First-principles data

Task: estimate the MACE-MPA-0 (machine-learned potential) result for LaMoN2 in R-3m.
Answer: bulk modulus B0 201 GPa

Task: estimate the DFT (LDA) result for Al3CuCo2 in P3m1.
Answer: magnetic moment per atom 0.5 μ_B/atom